CoCp(CO)2 adsorbed on bare TiN(100), coverage 0.86 per nm², intact | rev-vdW-DF2 (remark: the same calculation in r2SCAN+rVV10 missed its lab check; partly dissociated, with a bond stretched by over 18%) | adsorption energy (negative if bound) -1.88 eV
Ru(cymene)(chd) adsorbed on Ru(10-15) precovered with 5.9 NH per nm², 1.69 nm² cell, chd: 1,3-cyclohexadiene, cymene: p-cymene | RPBE//rev-vdW-DF2 (remark: the same calculation in rev-vdW-DF2 missed its lab check on clean surfaces; the layer rearranges into a higher form than its reference, and a lower one may exist; an adsorbate's ring lies on the surface, and has nearly left its metal; an adsorbed state may be short-lived; the search may have missed a lower arrangement of the layer) | adsorption energy E$_{ads}$ (negative = bound) 1.82 eV | change in adsorbate binding energy from the clean surface (positive = weakened, negative = strengthened) 3.87 eV
HI adsorbed on a (111) iridium surface already carrying 3.1 acetylacetonate groups per square nanometer, 1.61 nm² cell, acac: acetylacetonate | r2SCAN+rVV10//rev-vdW-DF2 (remark: the same calculation in rev-vdW-DF2 missed its lab check on clean surfaces; the layer has a lower arrangement that the search missed; the search may have missed a lower arrangement of the layer) | adsorption energy E$_{ads}$ (negative = bound) -0.29 eV
CH3 adsorbed on Al-terminated γ-TiAl(110) precovered with 15.3 Al per nm², in-plane cell area 1.37 nm² | r2SCAN+rVV10//rev-vdW-DF2 (remark: the same calculation in rev-vdW-DF2 missed its lab check on clean surfaces; the slab's lower magnetic state isn't used) | adsorption energy E$_{ads}$ (negative = bound) -2.62 eV | change in adsorbate binding energy from the clean surface (positive = weakened, negative = strengthened) -0.93 eV
adsorbed H$_{2}$ on Al-terminated Al$_{3}$Ti(110) carrying 6.4 pre-adsorbed I per nm², in-plane cell area 1.4 nm² | optB88-vdW//rev-vdW-DF2 (remark: the same calculation in rev-vdW-DF2 missed its lab check on clean surfaces; the layer has a lower arrangement that the search missed) | adsorption energy E$_{ads}$ (negative = bound) -0.07 eV | change in adsorbate binding energy from the clean surface (positive = weakened, negative = strengthened) -0.01 eV
CH4 adsorbed on Al-terminated D023-ZrAl3(110) | RPBE//rev-vdW-DF2 (remark: the same calculation in rev-vdW-DF2 missed its lab check) | adsorption energy E$_{ads}$ (negative = bound) 0.04 eV
TDMASn precursor on a clean Pd(111) surface, molecular adsorption, coverage 0.95 nm⁻² | rev-vdW-DF2 (remark: the same calculation in r2SCAN+rVV10 missed its lab check; partly dissociated, with a bond stretched by over 18%) | adsorption energy (negative if bound) -3.49 eV
SiH2(NHtBu)2 adsorbed on a free monolayer of MoS2, with one top S in 16 missing, molecular adsorption, coverage 0.72 nm⁻² | RPBE-D3//r2SCAN+rVV10 (remark: not checked against measurements) | adsorption energy (negative if bound) -0.77 eV
SiHMe3 adsorbed on bare bixbyite Y2O3(111), molecular adsorption, coverage 0.52 nm⁻² | ωB97M-V//r2SCAN+rVV10 (remark: not checked against measurements; at best metastable, as a reacted form is lower in r2SCAN+rVV10) | adsorption energy (negative if bound) -0.95 eV
Rh(Me-amd)(CO)2 adsorbed on Rh(111) precovered with 6.4 CH3 per nm², 1.57 nm² cell, Me-amd: N,N'-dimethylacetamidinate | r2SCAN+rVV10//rev-vdW-DF2 (remark: the same calculation in rev-vdW-DF2 missed its lab check on clean surfaces; the slab's lower magnetic state isn't used) | adsorption energy E$_{ads}$ (negative = bound) -2.98 eV
SiMe3Cl adsorbed on AlN(0001), with OH on three in four of the top Al atoms and H2O on the rest, molecular adsorption, coverage 1.00 nm⁻² | rev-vdW-DF2//r2SCAN+rVV10 (remark: not checked against measurements; the slab has an unscreened polarization field; the surface is metastable, as it has a lower form) | adsorption energy (negative if bound) -0.40 eV
Sc(MeCp)3 adsorbed on Al/Sc-terminated Al3Sc(111) precovered with 3.4 C2H5 per nm², in-plane cell area 2.03 nm² | RPBE//rev-vdW-DF2 (remark: the same calculation in rev-vdW-DF2 missed its lab check on clean surfaces; the surface itself rearranges; the layer rearranges into a higher form than its reference, and a lower one may exist) | adsorption energy E$_{ads}$ (negative = bound) 1.49 eV | change in adsorbate binding energy from the clean surface (positive = weakened, negative = strengthened) 1.62 eV
SiMe3(NHSiMe3) adsorbed on GaN(0001), with NH2 on three in four of the top Ga atoms and NH3 on the rest, coverage 0.95 per nm², intact | HSE06-D3//r2SCAN+rVV10 (remark: not checked against measurements; the slab has an unscreened polarization field) | adsorption energy (negative if bound) -0.68 eV
Ta[N(CH3)2]5 on the clean Ta(110) surface, molecular adsorption, coverage 0.81 nm⁻² | rev-vdW-DF2 (remark: the same calculation in r2SCAN+rVV10 missed its lab check; partly dissociated, with a bond stretched by over 18%; at best metastable, as a reacted form is lower in r2SCAN+rVV10) | adsorption energy (negative if bound) -1.55 eV
trisilylamine adsorbed on fluorinated anatase TiO2(101), with 5.2 terminal F and 5.2 bridging F per nm², molecular adsorption, coverage 0.86 nm⁻² | rev-vdW-DF2//r2SCAN+rVV10 (remark: not checked against measurements; the gap nearly closes, so it's sensitive to the cell and method; at best metastable, as a reacted form is lower in r2SCAN+rVV10) | adsorption energy (negative if bound) -0.34 eV
Al(CH3)2Cl adsorbed on Al/Cu-terminated θ-CuAl2(101) | RPBE//rev-vdW-DF2 (remark: the same calculation in rev-vdW-DF2 missed its lab check) | adsorption energy E$_{ads}$ (negative = bound) -0.47 eV | ΔE$_{f}$ [Al(s), CH$_{4}$(g), HCl(g), H$_{2}$(g) reference] -0.22 eV
SiH$_{3}$CH$_{3}$ adsorbed on Co/Si-terminated CoSi(100) precovered with 0.6 iPr-dad per nm², 1.56 nm² cell, iPr-dad: 1,4-diisopropyl-1,4-diazabutadiene | rev-vdW-DF2 (remark: this method missed its lab check on clean surfaces; an adsorbed state may be short-lived; it may split as it lands) | adsorption energy E$_{ads}$ (negative = bound) -1.25 eV
CO adsorbed on Al/Ni-terminated NiAl(110) precovered with 12.8 Al per nm², 0.94 nm² cell | RPBE//rev-vdW-DF2 (remark: the same calculation in rev-vdW-DF2 missed its lab check on clean surfaces; the surface itself rearranges) | adsorption energy E$_{ads}$ (negative = bound) -0.25 eV | change in adsorbate binding energy from the clean surface (positive = weakened, negative = strengthened) 0.67 eV
HI adsorbed on Mo(110) precovered with 4.5 N(CH3)2 per nm², 1.12 nm² cell | RPBE//rev-vdW-DF2 (remark: the same calculation in rev-vdW-DF2 missed its lab check on clean surfaces; the layer rearranges into a higher form than its reference, and a lower one may exist) | adsorption energy E$_{ads}$ (negative = bound) 0.58 eV
HBr adsorbed on α-cristobalite SiO2(101) with 4.9 Cl per nm², coverage 0.61 per nm², intact | HSE06-D3//r2SCAN+rVV10 (remark: not checked against measurements) | adsorption energy (negative if bound) -0.21 eV
atomic Cl adsorbed on Ni-terminated δ-Ni2Si(100) (axes b < a < c) precovered with 3.8 SiCl per nm², 1.05 nm² cell | optB88-vdW//rev-vdW-DF2 (remark: the same calculation in rev-vdW-DF2 missed its lab check on clean surfaces) | adsorption energy E$_{ads}$ (negative = bound) -3.30 eV | change in adsorbate binding energy from the clean surface (positive = weakened, negative = strengthened) 0.20 eV
ZnEt2 adsorbed on hydroxylated monoclinic ZrO2(-111), with 2.3 terminal OH, 2.3 bridging OH and 2.3 H2O per nm², molecular adsorption, coverage 0.75 nm⁻² | ωB97M-V//r2SCAN+rVV10 (remark: not checked against measurements) | adsorption energy (negative if bound) -1.07 eV
InMe3 adsorbed on bare amorphous Al2O3, molecular adsorption, coverage 0.90 nm⁻² | ωB97M-V//r2SCAN+rVV10 (remark: not checked against measurements; partly dissociated, with a bond stretched by over 18%; one small patch, and a learned potential made the glass; at best metastable, as a reacted form is lower in r2SCAN+rVV10) | adsorption energy (negative if bound) -1.73 eV
SiH$_{4}$ adsorbed on an IrSi(011) slab (axes b < a < c), Si-terminated and precovered with 7.6 Si per nm², in-plane cell area 1.57 nm² | RPBE//rev-vdW-DF2 (remark: the same calculation in rev-vdW-DF2 missed its lab check on clean surfaces) | adsorption energy E$_{ads}$ (negative = bound) 0.17 eV